Simulation summary

| crystal | space group | case | functional | result |
|---|---|---|---|---|
| SrZr₂NbN₅ | Pbca | - | r²SCAN | net moment 0.00 μB per atom |
| Mg2TaO4 | P1 | no spin | r²SCAN | volume 11.3 Å³ per atom |
| LuOs₂Sn | Fm3̄m | - | r²SCAN | volume 17.4 Å³ per atom |
| FeAlB | I4₁/amd | - | r²SCAN | bulk modulus 177 GPa |
| ZrSi2-type hafnium disilicide | - | treated as non-magnetic | r²SCAN | energy of formation -0.56 eV per atom |
| SrNbVO₆ | C2 | - | r²SCAN | calculated least direct gap 2.72 eV |
| Cs₂FeH₈ | I4̄2m | - | r²SCAN | density 2.88 g/cm³; energy above competing phases -18 meV/atom; cohesive energy 2.40 eV/atom |
| Ti₄Fe₄Rh₃Sn₄ | P4̄3m | double counting: fixed, bands: r2scan, kelvin: 600 | r²SCAN+DMFT at 600 K with a fixed double counting, paramagnetic | paramagnet's gap by DMFT 0.0 eV; paramagnet's largest lasting local moment along one axis by DMFT 0.86 μB; largest instantaneous local moment along one axis by DMFT 1.84 μB |
| Ca2RhSi | P21/c | - | r²SCAN | density 3.68 g/cm³; energy above competing phases 164 meV/atom; cohesive energy 4.11 eV/atom; states at Fermi level 0.55 per eV per atom |
| Ni₂MoO₆ | C222 | - | r²SCAN+U | largest atomic moment 1.70 μB; magnetisation 0.00 T; lead of parallel spins over the best other order -25 meV per magnetic atom |
| NiIn₄C₂ | P2₁/m | - | r²SCAN | net moment 0.00 μB per atom |
| Nb2O3 | P4/m | - | r²SCAN | bulk modulus 227 GPa |